With optB88-vdW//r²SCAN+rVV10, we obtain for the reaction Ru(tmm)(CO)3 → Ru(tmm)(CO)2* + CO (Ru(tmm)(CO)3 = tricarbonyl(trimethylenemethane)ruthenium) at a full inhibitor layer of aniline (bound by aniline + OH* → C6H6N* + H2O; 2.7 per nm²) on native oxide of molybdenum, modeled as amorphous MoO3 with 4.1 OH per nm² (1.46 nm² cell) (remark: not checked against measurements; from a constrained structure, not a true saddle; one patch of a glass that a learned potential made) a ΔE_TS (vs. separated reactants) of 0.73 eV, a ΔE‡ (from the adsorbed state) of 1.76 eV and a shift of the transition-state energy by the inhibitor, inhibited less uninhibited surface, each at its best site of 0.25 eV.
Calculations on the reaction SiH3(NSi2H6) → SiH2(NSi2H6)* + H* at a full inhibitor layer of aniline (bound by aniline → C6H6N* + ½ H2; 5.4 per nm²), less one molecule per cell, on Cu (111), bare (1.48 nm² cell) with rev-vdW-DF2//r²SCAN+rVV10 (remark: not checked against measurements; an unconfirmed saddle; the top may be a constrained point on the way into the layer) yield a ΔE_TS (vs. separated reactants) of 0.46 eV, a ΔE‡ (from the adsorbed state) of 0.79 eV and a shift of the transition-state energy by the inhibitor, inhibited less uninhibited surface, each at its best site of 0.99 eV.
Calculations on the reaction Ru(tmm)(CO)3 → C7H5O3Ru* + H* (by C-H scission; Ru(tmm)(CO)3 = tricarbonyl(trimethylenemethane)ruthenium) at a full inhibitor layer of benzoic acid (bound by PhCOOH → C7H5O2* + ½ H2; 1.9 per nm²) on Ru (0001), bare (1.57 nm² cell) with r²SCAN+rVV10 (remark: not checked against measurements; the inhibitors move aside, over an unknown barrier) yield a ΔE_TS (vs. separated reactants) of 1.25 eV, a shift of the transition-state energy by the inhibitor, inhibited less uninhibited surface, each at its best site of 4.89 eV and an energy change of reaction from isolated reactants to adsorbed products of 0.88 eV.
Calculations on the reaction Hf(NMe2)4 → HfC6H18N3* + C2H6N* (Hf(NMe2)4 = tetrakis(dimethylamido)hafnium) at a full inhibitor layer of butanethiol (bound by BuSH → C4H9S* + ½ H2; 5.0 per nm²), less one molecule per cell, on Mo(110) + (2×1)-O(3-fold hollow) at θ = 1/2 (1.82 nm² cell) with r²SCAN+rVV10 (remark: not checked against measurements; from a constrained structure, not a true saddle; the inhibitors move aside, over an unknown barrier; the reference layer relaxed to a lower form) yield a ΔE_TS (vs. separated reactants) of 2.24 eV and a ΔE‡ (from the adsorbed state) of 2.96 eV.
Calculations on the reaction Hf(MeCp)2Me(OMe) → C14H19HfO* + H* (by C-H scission; Hf(MeCp)2Me(OMe) = methoxo(methyl)bis(methylcyclopentadienyl)hafnium) at a full inhibitor layer of butanethiol (bound by BuSH → C4H9S* + ½ H2; 6.1 per nm²) on W (110), bare (1.48 nm² cell) with rev-vdW-DF2//r²SCAN+rVV10 (remark: not checked against measurements; from a constrained structure, not a true saddle) yield a ΔE_TS (vs. separated reactants) of 7.38 eV, a ΔE‡ (from the adsorbed state) of 7.88 eV and a shift of the transition-state energy by the inhibitor, inhibited less uninhibited surface, each at its best site of 9.78 eV.
With r²SCAN+rVV10, we obtain for the reaction O-H* + ZrCp(NMe2)3 → O-Zr(C5H5)(NMe2)2* + HNMe2 (ZrCp(NMe2)3 = (cyclopentadienyl)tris(dimethylamido)zirconium) at a full inhibitor layer of aniline (bound by aniline + OH* → C6H6N* + H2O; 4.2 per nm²) on amorphous HfO2 with 6.7 OH per nm² (1.19 nm² cell) (remark: not checked against measurements; a surface atom is drawn up, over an unknown barrier; from a constrained structure, not a true saddle; one patch of a glass that a learned potential made) a ΔE_TS (vs. separated reactants) of 1.31 eV and a ΔE‡ (from the adsorbed state) of 2.06 eV.
With rev-vdW-DF2//r²SCAN+rVV10, we obtain for the reaction [C6H13S]* + Mo(CO)6 → [C6H13S]Mo(CO)5* + CO at a full inhibitor layer of hexanethiol (bound by HexSH → C6H13S* + ½ H2; 5.6 per nm²), less one molecule per cell, on bare TiN(100) surface (1.78 nm² cell) (remark: not checked against measurements; a higher saddle may lie on the way; from a constrained structure, not a true saddle) a ΔE_TS (vs. separated reactants) of 2.79 eV and a ΔE‡ (from the adsorbed state) of 3.22 eV.
Calculations on the reaction O-[C3H9Si]* + Si(NCO)4 → O-Si(NCO)3* + [C3H9Si]NCO at a full inhibitor layer of (dimethylamino)trimethylsilane (bound by SiMe3(NMe2) + H* → SiC3H9* + C2H7N; 2.8 per nm²) on amorphous SiO2 surface bearing 4.1 OH groups per nm² (1.45 nm² cell) with rev-vdW-DF2//r²SCAN+rVV10 (remark: not checked against measurements; an unconfirmed saddle; one patch of a glass that a learned potential made; the slab has a lower form) yield a ΔE_TS (vs. separated reactants) of 1.88 eV and a ΔE‡ (from the adsorbed state) of 2.48 eV.
With optB88-vdW//r²SCAN+rVV10, we obtain for the reaction Ru(EtCp)* + H2 → RuH* + EtCpH on hydroxylated monoclinic ZrO2(-111), with 4.5 bridging OH per nm², carrying the product of O-H* + Ru(EtCp)(dmpd) → O-Ru(EtCp)* + Hdmpd (1.33 nm² cell) (remark: not checked against measurements; a barrierless path may exist; from a constrained structure, not a true saddle) a ΔE_TS (vs. separated reactants) of 0.26 eV.
Calculations on the reaction Cl* + PH2(tBu) → PH(tBu)* + HCl (PH2(tBu) = (tert-butyl)phosphine) on Si0.5Ge0.5(100)-(2×1) with the dangling bond of each dimer atom saturated by one Cl (1.22 nm² cell) with HSE06-D3(BJ)//r²SCAN+rVV10 (remark: r2SCAN+rVV10 missed its lab check on barriers; one random arrangement of the alloy) yield a ΔE_TS (vs. separated reactants) of 0.28 eV and a greatest barrier out of a local minimum on the reaction path of 0.82 eV.
Calculations on the reaction Ru(EtCp)2 → Ru(EtCp)* + EtCp* (Ru(EtCp)2 = bis(ethylcyclopentadienyl)ruthenium) at a full inhibitor layer of aniline (bound by aniline + OH* → C6H6N* + H2O; 4.9 per nm²), less one molecule per cell, on hydroxylated wz-ZnO(0001) slab with a bridging OH surface density of 5.6 nm⁻² (1.44 nm² cell) with r²SCAN+rVV10 (remark: not checked against measurements; a structure isn't fully relaxed; a surface atom is drawn up, over an unknown barrier; from a constrained structure, not a true saddle; the polar slab has an unscreened field) yield a ΔE_TS (vs. separated reactants) of 8.13 eV, a ΔE‡ (from the adsorbed state) of 8.86 eV and a shift of the transition-state energy by the inhibitor, inhibited less uninhibited surface, each at its best site of 7.71 eV.
Calculations on the reaction MoF6 → MoF5* + F* on hydroxyl-covered hexagonal La2O3(0001) (OH coverage 10.0 nm⁻²) (1.20 nm² cell) with HSE06-D3(BJ)//r²SCAN+rVV10 (remark: r2SCAN+rVV10 missed its lab check on barriers; other bonds change too; the slab has a lower form; the surface has many forms, and lower ones may exist) yield a ΔE_TS (vs. separated reactants) of -2.72 eV.
With r²SCAN+rVV10, we obtain for the reaction Ru(EtCp)* + H2 → RuH(EtCp)* + H* (with that H on an atom that held the fragment) on amorphous WO3 with 4.1 OH per nm² (a model of tungsten's native oxide), carrying the product of O-H* + Ru(EtCp)(dmpd) → O-Ru(EtCp)* + Hdmpd (1.46 nm² cell) (remark: not checked against measurements; one patch of a glass that a learned potential made; the precursor's own reaction is doubtful; the reference surface relaxed to a lower form) a ΔE_TS (vs. separated reactants) of 0.84 eV and an energy change of reaction from isolated reactants to adsorbed products of 0.18 eV.
Calculations on the reaction [C4H9S]* + MoO2Cl2 → Cl* + [C4H9S]MoO2Cl at a full inhibitor layer of butanethiol (bound by BuSH + OH* → C4H9S* + H2O; 5.7 per nm²), less one molecule per cell, on OH-covered wurtzite CoO(0001) (5.7 bridging OH/nm²) as a model for the native oxide on Co (1.40 nm² cell) with optB88-vdW//r²SCAN+rVV10 (remark: not checked against measurements; from a constrained structure, not a true saddle; its electronic state is in doubt; the top may be a constrained point on the way into the layer; this method nearly closes the oxide's gap) yield a ΔE_TS (vs. separated reactants) of 0.33 eV.
Calculations on the reaction [C5H7O2]* + Hf(NMe2)4 → NMe2* + [C5H7O2]Hf(NMe2)3* (Hf(NMe2)4 = tetrakis(dimethylamido)hafnium) at a full inhibitor layer of acetylacetone (enol) (bound by Hacac + OH* → C5H7O2* + H2O; 3.6 per nm²) on amorphous Al2O3 surface bearing 7.2 OH groups per nm² (1.11 nm² cell) with HSE06-D3(BJ)//r²SCAN+rVV10 (remark: not checked against measurements; from a constrained structure, not a true saddle; one patch of a glass that a learned potential made; the slab has a lower form; the top may be a constrained point on the way into the layer) yield a ΔE_TS (vs. separated reactants) of 1.70 eV.
Calculations on the reaction Hf(NMe2)4 → C8H23HfN4* + H* (by C-H scission; Hf(NMe2)4 = tetrakis(dimethylamido)hafnium) at a full inhibitor layer of aniline (bound by aniline → C6H6N* + ½ H2; 3.0 per nm²) on Rh (111), bare (0.99 nm² cell) with optB88-vdW//r²SCAN+rVV10 (remark: not checked against measurements; its electronic state is in doubt; r2SCAN+rVV10's magnetism here may be an artefact) yield a ΔE_TS (vs. separated reactants) of -0.16 eV, a ΔE‡ (from the adsorbed state) of 1.17 eV and a shift of the transition-state energy by the inhibitor, inhibited less uninhibited surface, each at its best site of 2.64 eV.